First-principles data

According to DFT (PBEsol), the (110) face of Pt<sub>5</sub>Ag (P4/mmm) (slab thickness = 3.9 Å) has a surface energy of 2.1 J/m².
At the HSE06 hybrid DFT level, the (11-20) face of HgSbP (P3m1) (slab thickness = 3.8 Å) (remark: doubtful: it includes the strain energy of another functional's geometry) shows a surface energy of 0.1 J/m².
According to MACE-MPA-0 (machine-learned potential), the (110) face of CoNiCuAl<sub>3</sub> (P4mm) (slab thickness = 8.1 Å) has a surface energy of 1.5 J/m².
According to r2SCAN meta-GGA, the (100) face of Sr<sub>2</sub>Zr<sub>2</sub>Sb<sub>2</sub>OF<sub>2</sub> (I4/mmm) (slab thickness = 4.3 Å) has a surface energy of 0.9 J/m².
According to HSE06 hybrid DFT, the (001) surface of KGaSe2 (C2/c) (10.7 Å film) has a surface energy of 0.3 J/m².
At the r2SCAN+D3(BJ) level, the (010) face of InAl<sub>2</sub>NAs<sub>2</sub> (Cm) (slab thickness = 5.6 Å) shows a surface energy of 0.9 J/m².
At the HSE06 hybrid DFT level, the (111) surface of Ca2RuH6 (Fm-3m) (4.1 Å film) shows a surface energy of 0.5 J/m².
At the PET-MAD-S 1.6 (machine-learned potential) level, the (100) face of NaMg<sub>2</sub>AlS<sub>4</sub> (I-42m) (slab thickness = 6.0 Å) shows a surface energy of 0.8 J/m².
At the HSE06 hybrid DFT level, the (0001) face of MoZn<sub>3</sub> (P6<sub>3</sub>/mmc) (slab thickness = 4.4 Å) (remark: doubtful: it includes the strain energy of another functional's geometry) shows a surface energy of 1.7 J/m².
According to PET-OMat-S (machine-learned potential), the (101) face of nickel selenide (P4<sub>2</sub>/mnm) (slab thickness = 9.3 Å) has a surface energy of 0.5 J/m².
At the HSE06 hybrid DFT level, the (100) face of Cs<sub>2</sub>GeF<sub>2</sub>Cl<sub>4</sub> (I4/mmm) (slab thickness = 10.5 Å) shows a surface energy of 0.1 J/m².
At the r2SCAN meta-GGA level, the (11-20) face of RbScGeBr<sub>6</sub> (P312) (slab thickness = 3.5 Å) (remark: doubtful: it includes the strain energy of another functional's geometry) shows a surface energy of 0.1 J/m².
At the DFT-LDA level, the (110) face of LiTiFePt (F-43m) (slab thickness = 4.2 Å) (remark: doubtful: it includes the strain energy of another functional's geometry) shows a surface energy of 2.0 J/m².
According to r2SCAN+D4, the (010) surface of CdGa4Bi4S (R3m) (4.4 Å film) has a surface energy of 0.4 J/m².
According to DFT (PBEsol), the (010) face of ordered Ga<sub>0.4</sub>Al<sub>0.6</sub>As<sub>0.6</sub>Sb<sub>0.4</sub> (Imm2) (slab thickness = 8.3 Å) has a surface energy of 0.6 J/m².
At the HSE06 hybrid DFT level, the (010) surface of ZrTiTe3 (P21/m) (7.6 Å film) (remark: doubtful: it includes the strain energy of another functional's geometry) shows a surface energy of 0.6 J/m².
According to MACE-MPA-0 (machine-learned potential), the (100) face of Ir<sub>3</sub>RhIn<sub>4</sub> (I4/mmm) (slab thickness = 11.4 Å) has a surface energy of 1.1 J/m².
According to DFT (PBEsol), the (010) face of VMo<sub>4</sub> (C2/m) (slab thickness = 8.7 Å) has a surface energy of 3.1 J/m².
According to r2SCAN+D3(BJ), the (010) face of Ag<sub>4</sub>SiSe<sub>4</sub> (Cm) (slab thickness = 13.2 Å) (remark: doubtful: it includes the strain energy of another functional's geometry) has a surface energy of 0.4 J/m².
According to AM05, the (110) face of MnPt<sub>3</sub>Cu (Cmcm) (slab thickness = 7.6 Å) (remark: not the ground state; doubtful: it includes the strain energy of another functional's geometry) has a surface energy of 2.5 J/m².
According to PET-OMAD-S (machine-learned potential), the (110) surface of HfSnS3Se (Imm2) (5.2 Å film) has a surface energy of 0.4 J/m².
At the PET-OMAD-S (machine-learned potential) level, the (100) face of CdSn<sub>4</sub>Te<sub>5</sub> (I4/m) (slab thickness = 19.7 Å) shows a surface energy of 0.3 J/m².
At the DFT (PBEsol) level, the (010) face of Fe<sub>2</sub>Nb<sub>2</sub>O<sub>7</sub> (C2/m) (slab thickness = 4.0 Å) shows a surface energy of 0.5 J/m².
According to MACE-MPA-0 (machine-learned potential), the (0001) face of PtCu<sub>3</sub> (P6<sub>3</sub>/mmc) (slab thickness = 4.2 Å) has a surface energy of 1.3 J/m².